First-principles data

Compound & Space group & System & Functional & Remark & Result \\
\hline
an O vacancy near the interface of SiO2 on the polar faces of Al0.25Ga0.75N & - & 5.6 Å into the amorphous SiO2 from interface 1, the metal face, (0001), of Al0.25Ga0.75N against SiO2, at a site bonded to 2 Si & HSE06 & one site in one model; not converged with the cell's size; this method missed its lab check & U_eff = E(q+1) + E(q−1) − 2E(q) at q = +1 0.05 eV \\
amorphous In-Zn-O with In:Zn = 1:1 & - & Zn atom (bonded to 3 O; 3.78 Å from the defect) at an O vacancy (charge 0; the missing O was bonded to 1 In and 2 Zn; nearest metals Zn at 1.7 Å, In at 1.8 Å, Zn at 2.3 Å, Zn at 3.4 Å and Zn at 3.5 Å) & HSE06 on r²SCAN geometries & such values missed their lab check; a learned potential made the glass; the structure isn't a minimum in HSE06 & C_Q (e²qQ/h) of ⁶⁷Zn 48.4 MHz \\
clean 4H-SiC (11$\bar{2}$0) & - & C atom (bonded to 2 O and C, and to C of the surface) of intact adsorbed acetic acid, coverage 0.93 per nm² & HSE06 ΔSCF on r²SCAN+rVV10 geometries & not checked against measurements; at best metastable, as a reacted form is lower & C 1s core-level shift with respect to C bound to 2 O and another C in gaseous AcOH -1.89 eV \\
α-Al$_{2}$O$_{3}$ & R$\bar{3}$c & Al-site Zn neighboring Al-site Mg, charge +1, spin 3/2, about C1 symmetry, nucleus: O with 3 Al at 1.84 to 1.96 Å and 1 Zn at 1.93 Å, 6.58 Å from the atom with the most spin & HSE06 & - & isotropic part of the ¹⁷O hyperfine tensor -8.81 MHz; ¹⁷O anisotropic hfi parameter (A∥ − a)/2 -9.84 MHz; e²qQ/h for ¹⁷O -4.73 MHz; EFG asymmetry parameter η 0.62; net spin within the atom's Voronoi cell 0.173 electrons; s-orbital spin population in the atom's PAW sphere 0.005 electrons \\
rearranged form of amorphous SiO2 with F & - & one impact of a neutral 50 eV Ar atom, incident at 30° from the normal, on a line that passes 1.22 Å from F at the top and 0.88 Å from O 3.1 Å below the top, slab at 0 K & r²SCAN molecular dynamics & not checked against measurements; one trajectory, not a mean; a learned potential made the glass & number of broken bonds remaining in the slab 0.00 \\
bare Ru(0001) & - & C atom (bonded to H, 2 C and Hf, and to Ru of the surface) of intact adsorbed Hf(MeCp)2Me(OMe), coverage 0.63 per nm² & r²SCAN+rVV10 & partly dissociated, with a bond stretched by over 18%; at best metastable, as a reacted form is lower & d(C–H) 1.12 angstrom; C–C bond length 1.43 angstrom; d(C–Hf) 2.45 angstrom; r(C_ads–Ru_surf) 2.53 angstrom; height along the surface normal, measured from the adsorbate-free slab's topmost heavy atom 2.6 angstrom \\
GaSb (F-43m) with Te on 6.25% of the Sb sites (1.1×10²¹ cm⁻³) & - & periodic array of neutral dopants, at the undoped r2SCAN+rVV10 lattice, no spin-orbit coupling & HSE06 on r²SCAN geometries & not checked against measurements & rms electron–impurity matrix element times supercell volume at momentum transfer 1.03 Å⁻¹, 0.17 eV from the band edge 42 eV Å³ \\
amorphous mixed oxide of indium, gallium and zinc in the atomic proportions 1:1:2 & - & O atom (neighbours Zn at 1.91 Å (which has 3 O), Ga at 1.92 Å (4 O), In at 2.22 Å (6 O), Zn at 2.30 Å (3 O); 2.72 Å from the defect) at an O vacancy holding one H (charge -1; as H on metal; the missing O was bonded to 1 In and 3 Zn; nearest metals Zn at 1.7 Å, In at 1.8 Å, Zn at 2.2 Å, Zn at 2.5 Å and Zn at 3.5 Å) & r2SCAN & such values missed their lab check; a learned potential made the glass; it may ionize in a larger cell; metals trap two of the electrons, and in HSE06 such forms are almost never as stable as charge +1 & nuclear quadrupole coupling constant C_Q of ¹⁷O 3.38 MHz; EFG asymmetry parameter η 0.38 \\
the reactant complex of the gas-phase reaction Hf(MeCp)2(CH3)2 + HOSiH2OSiH2OH → Hf(OSiH2OSiH2OH)(MeCp)2(CH3) + CH4 & - & singlet; path: direct proton transfer from the second OH; second reactant: a molecular model of a pair of neighbouring silanols; surface modeled: silica & ωB97M-V//ωB97X-D3(BJ) & not checked against measurements & 298 K enthalpy referenced to the isolated reactants -32.0 kJ mol⁻¹ \\
GeAsSe & Pnna & interstitial O & r²SCAN+rVV10 & the guest may have taken a host atom's site & Bader charge of the O atom in charge state +2 -1.22 e \\
tetragonal SrTiO3 & I4/mcm & Co on Ti's site, charge -1, spin 2, about C1 symmetry, nucleus: Ti with 6 O at 1.87 to 2.04 Å, 3.88 Å from the atom with the most spin & DD-PBE0 on HSE06 geometries & not checked against measurements; the ground state is unsure; some of the distortion may be the host's own & nuclear quadrupole coupling constant C$_{Q}$ of ⁴⁷Ti -13.6 MHz \\
monoclinic HfO$_{2}$ & - & Hf-site Y neighboring Hf-site Lu, charge -1, spin 1/2, about C1 symmetry, nucleus: Y with 7 O at 2.17 to 2.34 Å, part of the defect, 2.34 Å from the atom with the most spin & PBEsol on HSE06 geometries & this charge is never the stable one; the isotropic part lacks core polarization & isotropic HFCC of ⁸⁹Y 3.11 MHz; axial component b of the ⁸⁹Y hyperfine tensor (where A∥ = a + 2b) 0.07 MHz \\
amorphous Ga-Zn-O with Ga:Zn = 1:1 & - & O atom (bonded to 1 Ga and 2 Zn; 3.66 Å from the defect) at an O vacancy holding one H (charge +1; as H on metal; the missing O was bonded to 1 Ga and 3 Zn; nearest metals Zn at 1.7 Å, Zn at 2.0 Å, Ga at 2.1 Å, Zn at 2.9 Å and Ga at 3.4 Å) & HSE06 on r²SCAN geometries & such values missed their lab check; a learned potential made the glass & nuclear quadrupole coupling constant C_Q of ¹⁷O 5.52 MHz \\
bimolecular oxidative-addition reaction between RhCl(CO)(g) and H$_{2}$S(g) producing RhH(SH)Cl(CO)(g) & - & - & transition-state theory with Eckart tunneling on CCSD(T)//ωB97X-D3(BJ) & the same calculation in ωB97M-V missed its lab check on rates; in ωB97M-V at 300 °C it's limited by collisions, so only an upper bound; needs a change of spin, so may be far slower; another path, which needs no crossing of spins, may set the rate; overstated, as the saddle lies below the reactants; may be far slower at low pressure; its basis overbinds saddles with such heavy atoms, so the barrier is probably too low & base-10 logarithm of the bimolecular rate constant in cm³ molecule⁻¹ s⁻¹ for the singlet path at 100 °C in the high-pressure limit -9.4; base-10 logarithm of the bimolecular rate constant in cm³ molecule⁻¹ s⁻¹ for the singlet path at 200 °C in the high-pressure limit -9.3; base-10 logarithm of the bimolecular rate constant in cm³ molecule⁻¹ s⁻¹ for the singlet path at 300 °C in the high-pressure limit -9.3; base-10 logarithm of the bimolecular rate constant in cm³ molecule⁻¹ s⁻¹ for the singlet path at 400 °C in the high-pressure limit -9.3 \\
bare GaN(10-10) & - & O atom (in HO2; bonded to O, and to Ga of the surface) of reacted H2O2 (split into HO2 (on Ga) and H (on N)), coverage 1.01 per nm² & HSE06 ΔSCF on r²SCAN+rVV10 geometries & not checked against measurements; other products may be lower; less sure, as electrons probably drifted into a level that the hole pulls down & O 1s binding energy shift relative to the O atom bonded to H and O in gas-phase H$_{2}$O$_{2}$ -4.00 eV \\
diamond(111), with one H on each top C atom & - & O atom (in OH; bonded to H, and to C of the surface) of reacted atomic O (turned into OH (with H from the slab, on C)), coverage 1.14 per nm² & PBEsol ΔSCF on r²SCAN+rVV10 geometries & other products may be lower & O 1s core ionization energy (relative to the vacuum level of the surface with no adsorbate, calibrated using one experimental peak) 536.51 eV \\
Si & - & Bi on a lattice site neighboring Al on a lattice site, in its lowest form at each charge & HSE06 & - & algebraically smallest eigenvalue of P$_{ij}$, the elastic dipole tensor, in the 0 charge state (positive if the crystal expands) 11.1 eV; middle principal value of the elastic dipole tensor P$_{ij}$ at q = 0 (positive = expands the crystal) 12.3 eV; elastic dipole tensor, max. principal value (q = 0, > 0 for expansion) 12.3 eV \\
pristine Ge(001)(2×1) & - & band of the rock of GeH3 bonded to Ge (2 modes per cell) at the reacting site after the step GeH4(g) → GeH3* + H* (at the two atoms of one dimer (bare Ge and bare Ge)), 2.6 nm² cell & rev-vdW-DF2 & not checked against measurements; the product may have lower forms & IR intensity per cell from the dynamic dipole normal to the surface 0.8 km/mol \\
amorphous mixed oxide of indium, gallium and zinc in the atomic proportions 2:1:1 & - & O atom (bonded to 2 In and 1 Ga; 3.83 Å from the defect) at an O vacancy (charge 0; the missing O was bonded to 3 In and 1 Zn; nearest metals Zn at 1.5 Å, In at 2.1 Å, In at 2.1 Å, In at 2.6 Å and In at 3.5 Å) & HSE06 on r²SCAN geometries & such values missed their lab check; a learned potential made the glass; it may ionize in a larger cell & nuclear quadrupole coupling constant C_Q of ¹⁷O 5.53 MHz \\
amorphous InGaZnO4 of low density (5.53 g/cm³) & - & O atom (neighbours Ga at 1.88 Å (which has 4 O), In at 2.04 Å (4 O), In at 2.07 Å (5 O); 2.35 Å from the defect) at an O vacancy (charge +2; the missing O was bonded to 2 In and 1 Ga; nearest metals In at 2.1 Å, In at 2.5 Å, Ga at 2.6 Å, Ga at 3.2 Å and Zn at 3.6 Å), 1 eV broadening, energy scale calibrated to ZnO's measured peak & LAK with a full core hole on r²SCAN geometries & such values missed their lab check; a learned potential made the glass; includes a lasting rearrangement of the glass & onset energy of the oxygen K-edge NEXAFS spectrum at the 0.25 Mb level 531.79 eV; O K-edge XAS centroid (528–548 eV) 538.50 eV; E$_{peak}$ (O K-edge XAS, peak 1 of 5) 533.5 eV; energy of the 2nd of 5 peaks in the O K-edge XANES 535.1 eV; hν at O K-edge XAS peak 3 of 5 537.5 eV; photon energy of the 4th of 5 absorption maxima at the oxygen K edge 542.3 eV \\
NH$_{3}$* → NH$_{2}$* + H* on Al/Ni-terminated NiAl(110) with 6.4 preadsorbed NH per nm² & - & 0.94 nm² cell & RPBE//rev-vdW-DF2 & not checked against measurements; the surface itself rearranges & reaction energy E$_{rxn}$, non-interacting separate adsorbates 0.08 eV \\
reaction Mo((CH3)3CN)2(N(CH3)2)2* → Mo((CH3)3CN)(N(CH3)2)2* + (CH3)3CN* on Si-terminated tetragonal MoSi2(112) precovered with 4.8 CH3 per nm² & - & 1.65 nm² cell & harmonic transition-state theory on r²SCAN+rVV10//rev-vdW-DF2 & the same calculation in rev-vdW-DF2 missed its lab check on clean surfaces' barriers; the surface itself rearranges; the layer rearranges into a higher form than its reference, and a lower one may exist; getting through the layer probably has a higher barrier; no saddle, and the path may rise further; may be too fast, as any rise to the separated fragments isn't counted & 200 °C forward rate constant, log10(k/s⁻¹) -33.6; 300 °C forward rate constant, log10(k/s⁻¹) -26.7; 400 °C forward rate constant, log10(k/s⁻¹) -21.9; log10 γ (reaction probability per gas-phase collision with the surface, no blocking by the layer, 300 °C) -40.2 \\
Ta$_{5}$N$_{6}$ & P6$_{3}$/mcm & Zr interstitial & optB86b-vdW on r²SCAN geometries & not checked against measurements; it pushes an atom of Ta off its site & Zr defect formation energy (reference: elemental bulk Zr) -0.30 eV \\
gas-phase ion-pair formation e⁻ + Pt(CO)3(NMe3) → Pt(CO)2(NMe3)⁻ (as loosely held pieces) + CO⁺ + e⁻ & - & - & r²SCAN-D4//ωB97X-D3(BJ) & not checked against measurements & 0 K thermochemical limit for the reaction 14.11 eV \\